Simulation summary

SevenNet-0 (machine-learned potential) predicts that SiGe$_2$S$_6$ (Fdd2) (remark: doubtful: it relaxed to a cell whose proportions differ from the given one's by over 8%) has a volume of 30.0 Å³ per atom.